First-principles data

Formula; System; Theory; Remark; Result
amorphous gallium zinc oxide with an atomic Ga:Zn ratio of 5:1; "Ga atom (with a share of the trapped electrons; neighbours O at 1.92, 1.92, 2.11 and 2.27 Å; nearest metal Ga at 2.43 Å; 1.69 Å from the defect) at an O vacancy holding one H (charge -1; as H on metal; the missing O was bonded to 3 Ga and 1 Zn; nearest metals Ga at 1.6 Å, Ga at 1.7 Å, Ga at 2.3 Å, Zn at 2.6 Å and Ga at 3.4 Å)"; LAK ΔSCF on r2SCAN geometries; "not checked against measurements; a learned potential made the glass; metals trap two of the electrons; without the cell's charged background, about 0.2 eV higher per unit of positive charge"; core-level Ga 2p binding-energy shift (relative to its element's mean in the defect-free film) -0.68 eV
low-density a-InGaZnO₄ (ρ = 4.75 g/cm³); metal with a share of the trapped electrons at an O vacancy (charge 0); r2SCAN ΔSCF; "not checked against measurements; a learned potential made the glass; some sites aren't minima in HSE06; some sites include a lasting rearrangement of the glass"; "core-level Ga 2p binding-energy shift (relative to its element's mean in the defect-free film, mean over 18 sites where that is Ga) -0.45 eV; core-level Ga 2p binding-energy shift (relative to its element's mean in the defect-free film, lowest of 18 sites where that is Ga) -0.93 eV; core-level Ga 2p binding-energy shift (relative to its element's mean in the defect-free film, highest of 18 sites where that is Ga) -0.04 eV; scatter (1σ) of the core-level Ga 2p binding-energy shift (over 18 sites where that is Ga) 0.29 eV; core-level In 3d binding-energy shift (relative to its element's mean in the defect-free film, mean over 34 sites where that is In) -0.25 eV; core-level In 3d binding-energy shift (relative to its element's mean in the defect-free film, lowest of 34 sites where that is In) -1.04 eV"
a-Ga₂O₃; "Ga atom (with a share of the trapped electrons; neighbours O at 1.89, 1.90 and 1.90 Å; nearest metal Ga at 2.45 Å; 1.54 Å from the defect) at an O vacancy holding one H (charge -1; as H on metal; the missing O was bonded to 3 Ga; nearest metals Ga at 1.5 Å, Ga at 1.7 Å, Ga at 2.0 Å, Ga at 3.1 Å and Ga at 3.3 Å)"; HSE06 ΔSCF on r2SCAN geometries; "not checked against measurements; a learned potential made the glass; metals trap two of the electrons; without the cell's charged background, about 0.2 eV higher per unit of positive charge"; core-level Ga 2p binding-energy shift (relative to its element's mean in the defect-free film) -0.81 eV
amorphous In-Ga oxide (In:Ga = 1:5); nearest metal to an H on metal at an O vacancy holding one H (charge +1); LAK ΔSCF on r2SCAN geometries; "not checked against measurements; a learned potential made the glass; without the cell's charged background, about 0.2 eV higher per unit of positive charge; some sites aren't minima in HSE06; some sites include a lasting rearrangement of the glass"; "core-level Ga 2p binding-energy shift (relative to its element's mean in the defect-free film, mean over 24 sites where that is Ga) 0.09 eV; core-level Ga 2p binding-energy shift (relative to its element's mean in the defect-free film, lowest of 24 sites where that is Ga) -0.51 eV; core-level Ga 2p binding-energy shift (relative to its element's mean in the defect-free film, highest of 24 sites where that is Ga) 0.84 eV; core-level Ga 2p binding-energy shift (relative to its element's mean in the defect-free film, mean over the 16 sites where it's bonded to 3 O and 1 H) 0.07 eV; core-level Ga 2p binding-energy shift (relative to its element's mean in the defect-free film, mean over the 8 sites where it's bonded to 4 O and 1 H) 0.11 eV"
amorphous gallium zinc oxide with an atomic Ga:Zn ratio of 1:1; "Ga atom (with a share of the trapped electrons; neighbours O at 1.86, 1.91 and 1.93 Å; nearest metal Zn at 2.43 Å; 1.45 Å from the defect) at an O vacancy (charge 0; the missing O was bonded to 1 Ga and 2 Zn; nearest metals Ga at 1.4 Å, Zn at 1.5 Å, Zn at 1.8 Å, Ga at 3.3 Å and Ga at 3.4 Å)"; HSE06 ΔSCF on r2SCAN geometries; "not checked against measurements; a learned potential made the glass"; core-level Ga 2p binding-energy shift (relative to its element's mean in the defect-free film) -0.02 eV
amorphous gallium zinc oxide with an atomic Ga:Zn ratio of 2:1; "Ga atom (with a share of the trapped electrons; neighbours O at 1.87, 1.90 and 1.96 Å; nearest metal Zn at 2.71 Å; 2.79 Å from the defect) at interstitial H (charge -1; as a hydroxyl; nearest metals Zn at 2.3 Å, Ga at 2.4 Å, Ga at 2.5 Å, Ga at 2.7 Å and Ga at 2.8 Å)"; HSE06 ΔSCF on r2SCAN geometries; "not checked against measurements; a learned potential made the glass; metals trap two of the electrons; includes a lasting rearrangement of the glass; without the cell's charged background, about 0.2 eV higher per unit of positive charge"; core-level Ga 2p binding-energy shift (relative to its element's mean in the defect-free film) -0.27 eV
amorphous In-Ga-Zn oxide (In:Ga:Zn = 1:3:6); "Ga atom (with a share of the trapped electrons; neighbours O at 1.88, 1.91 and 1.92 Å; nearest metal Zn at 2.56 Å; 1.56 Å from the defect) at an O vacancy (charge 0; the missing O was bonded to 1 Ga and 3 Zn; nearest metals Zn at 1.4 Å, Ga at 1.6 Å, Zn at 2.4 Å, Zn at 2.6 Å and Zn at 3.3 Å)"; LAK ΔSCF on r2SCAN geometries; "not checked against measurements; a learned potential made the glass; includes a lasting rearrangement of the glass"; core-level Ga 2p binding-energy shift (relative to its element's mean in the defect-free film) -0.78 eV
bilayer of a-Al₂O₃ on top of a-InGaZnO₄; "Ga atom (bonded to 4 O at 1.80 to 1.91 Å; 4.6 Å from the defect's centre; 4.5 Å into the amorphous InGaZnO4 from the interface) at an O vacancy with added H (charge +3; 1.6 Å into the amorphous InGaZnO4 from the interface) in a stack"; PBEsol ΔSCF on HSE06 geometries; "atoms' shifts narrowly missed their lab check; one small model of the interface; includes a wider rearrangement of the stack; an unsure alignment; atoms move off their sites; the passivant doesn't stay bonded at the defect"; "core-level Ga 2p binding-energy shift (relative to the same atom without the defect) 0.62 eV; initial-state part of the Ga 2p shift (relative to the same atom without the defect) 0.70 eV; final-state (screening) part of the Ga 2p shift (relative to the same atom without the defect) -0.08 eV"